Computed values

| Formula | Symmetry | Functional | Volume [Å³/atom] |
|---|---|---|---|
| Pb₃Y₈Bi₅Te₂₄ | Cm, monoclinic | r2SCAN+rVV10 | 34.6 |